{"compound": "pristine iridium (111) substrate", "system": "surface Ir atom (bonded to 9 Ir, and to W of the adsorbate; 0.3 Å above the adsorbate-free surface's top heavy atom) beside the adsorbed product of the step WF6 → WF5* + F*, surface coverage 0.98 nm⁻²", "method": "PBEsol ΔSCF on r2SCAN+rVV10 geometries", "remark": "its lab check passed, but had no case like this; the product may have lower forms", "Ir 4f7/2 core-level binding energy (CLBE, Fermi-level reference, aligned to one measured peak) [eV]": 60.61, "Ir 4f7/2 BE shift from the substrate signal [eV]": -0.19}